DFT results

BeCo$_4$Si$_8$ (Cmmm); r2SCAN; enthalpy of formation: -0.29 eV/atom
AuBa$_6$Hf$_2$O$_{18}$ScTi$_2$ (P3m1); r2SCAN; enthalpy of formation: -3.11 eV/atom
GaO (Pbca), non-spin-polarized; r2SCAN; enthalpy of formation: -1.77 eV/atom
As$_3$Au$_5$CaNi (Pm); r2SCAN; enthalpy of formation: -0.32 eV/atom
Ag$_2$CaS$_4$W (P3); r2SCAN; enthalpy of formation: -0.92 eV/atom
PS$_4$Sc (Cmc2$_1$); r2SCAN; enthalpy of formation: -1.07 eV/atom
ScTiPt2 (P-1); r2SCAN; enthalpy of formation: -1.17 eV/atom
Al$_2$CaS$_6$Ta (P$\bar{1}$); r2SCAN+rVV10; enthalpy of formation: -1.45 eV/atom
Fe$_6$MnSi (Cmmm); r2SCAN; enthalpy of formation: -0.05 eV/atom
AlCMn$_2$Re (P4/mmm); r2SCAN; enthalpy of formation: -0.15 eV/atom
O$_5$Sr$_3$V (I4/mcm); HSE06; enthalpy of formation: -2.85 eV/atom
Bi$_2$IrSe$_5$ (C2/m); r2SCAN+rVV10; enthalpy of formation: -0.35 eV/atom
CMgN$_4$W$_3$ (R3m); r2SCAN; enthalpy of formation: -0.64 eV/atom
Cu$_2$Ni$_3$S$_4$ (C2); r2SCAN+rVV10; enthalpy of formation: -0.33 eV/atom
RhTaMoO7 (P21/c); r2SCAN+rVV10; enthalpy of formation: -2.15 eV/atom
CN$_4$Zr$_2$ (P$\bar{3}$m1); r2SCAN; enthalpy of formation: -1.28 eV/atom
Bi$_2$S$_6$SnZr (Cmc2$_1$); r2SCAN+rVV10; enthalpy of formation: -0.84 eV/atom
Ga$_2$O$_5$Pd (C2/m); r2SCAN; enthalpy of formation: -1.46 eV/atom
FeIMnSe$_2$ (P$\bar{1}$); r2SCAN+rVV10; enthalpy of formation: -0.55 eV/atom
SrSi6 (Cmcm); r2SCAN; enthalpy of formation: -0.07 eV/atom
Fe$_4$Os (Fmmm); r2SCAN; enthalpy of formation: 0.09 eV/atom
HfAl3Si (Pbcm); r2SCAN; enthalpy of formation: -0.30 eV/atom
Cl$_7$SbZn (P$\bar{1}$); r2SCAN+rVV10; enthalpy of formation: -1.08 eV/atom
Be$_3$P$_4$Sb$_2$ (P$\bar{3}$m1); r2SCAN+rVV10; enthalpy of formation: -0.09 eV/atom